Simulation summary

When tetragonal Y3Ge2S3 (I4/mmm) is calculated with r2SCAN+rVV10, from the optical spectrum, the Drude plasma frequency is 4.57 eV.

We ran PBEsol, from the optical spectrum on rhombohedral TlCu2Sr2 (R-3m) (wavelength: 555, thickness: 10) and found that its Drude plasma frequency is 4.33 eV.

We ran r2SCAN+rVV10, from the optical spectrum on BaSb3 (Pm-3m) and found that its Drude plasma frequency is 6.57 eV.

We ran r2SCAN+rVV10, from the optical spectrum on SrInN (P4/nmm) and found that its Drude plasma frequency is 3.84 eV.

When orthorhombic CuSeS (Pca21) is calculated with r2SCAN, from the optical spectrum, the Drude plasma frequency is 3.96 eV.

We ran r2SCAN, from the optical spectrum on hexagonal Mo2BaN4 (P6322) and found that its Drude plasma frequency is 2.02 eV.

When orthorhombic PbTlTe2Cl2 (Cmcm) is calculated with r2SCAN+rVV10, from the optical spectrum, the Drude plasma frequency is 5.22 eV.

When tetragonal Co2ThSi2 (I4/mmm) is calculated with r2SCAN, from the optical spectrum, the Drude plasma frequency is 4.31 eV.

When cubic Sn3BaSb4 (Pm-3m) (wavelength: 800, thickness: 10) is calculated with PBEsol, from the optical spectrum, the Drude plasma frequency is 5.22 eV.

When monoclinic Hf2MgS4 (P2/m) is calculated with r2SCAN, from the optical spectrum, the Drude plasma frequency is 3.98 eV.

We ran PBEsol, from the optical spectrum on trigonal NbZrYN3 (P3m1) (wavelength: 633, thickness: 10) and found that its Drude plasma frequency is 5.73 eV.

When rhombohedral ZnCu2Ba (R-3m) (wavelength: 555, thickness: 10) is calculated with PBEsol, from the optical spectrum, the Drude plasma frequency is 5.14 eV.

When BaSrNb2O6 (Fm-3m) is calculated with r2SCAN, from the optical spectrum, the Drude plasma frequency is 4.74 eV.

We ran r2SCAN, from the optical spectrum on fluorite-type CoSi2 (Fm-3m) and found that its Drude plasma frequency is 6.55 eV. In experiments on CoSi2 (Fm-3m), the plasma energy is 5.8 eV (optical).

When cubic GaPt2Li (Fm-3m) is calculated with r2SCAN, from the optical spectrum, the Drude plasma frequency is 6.73 eV.

We ran r2SCAN+rVV10, from the optical spectrum on tetragonal Pt4ScCsP2 (P4/mmm) and found that its Drude plasma frequency is 3.21 eV.

When tetragonal SnIn2Pd9 (P4/mmm) is calculated with r2SCAN, from the optical spectrum, the Drude plasma frequency is 4.37 eV.

We ran r2SCAN, from the optical spectrum on hexagonal PbCdCa (P-62m) and found that its Drude plasma frequency is 2.11 eV.

When BaGaSi (P-6m2) is calculated with r2SCAN, from the optical spectrum, the Drude plasma frequency is 3.48 eV.

We ran r2SCAN+rVV10, from the optical spectrum on trigonal Sr2C6P (P-3m1) and found that its Drude plasma frequency is 3.95 eV.

We ran r2SCAN, from the optical spectrum on tetragonal ZnMgGe (P4/nmm) and found that its Drude plasma frequency is 4.21 eV.

When ZrCu4Sn (F-43m) is calculated with r2SCAN, from the optical spectrum, the Drude plasma frequency is 3.88 eV.

When MgNiSn (F-43m) is calculated with r2SCAN, from the optical spectrum, the Drude plasma frequency is 7.04 eV.

We ran r2SCAN, from the optical spectrum on tetragonal YSeS (P4/nmm) and found that its Drude plasma frequency is 5.80 eV.

When cubic GaNi2Mg (Fm-3m) is calculated with r2SCAN, from the optical spectrum, the Drude plasma frequency is 6.72 eV.

When ZrSb3 (Im-3m) is calculated with r2SCAN+rVV10, from the optical spectrum, the Drude plasma frequency is 6.47 eV.

When rhombohedral Sn4SrAs5 (R-3m) is calculated with r2SCAN, from the optical spectrum, the Drude plasma frequency is 3.77 eV.

When Ca2MgIn3 (P3m1) (wavelength: 300, thickness: 10) is calculated with PBEsol, from the optical spectrum, the Drude plasma frequency is 3.57 eV.

We ran r2SCAN, from the optical spectrum on tetragonal Pd2MgY2 (P4/mbm) and found that its Drude plasma frequency is 3.90 eV.

We ran r2SCAN, from the optical spectrum on cubic GaPtGe (F-43m) and found that its Drude plasma frequency is 6.96 eV.

When BaPd2Te2 (I4/mmm) (wavelength: 633, thickness: 10) is calculated with PBE, from the optical spectrum, the Drude plasma frequency is 3.80 eV.

We ran r2SCAN, from the optical spectrum on orthorhombic Re2YSiC (Cmcm) and found that its Drude plasma frequency is 3.30 eV.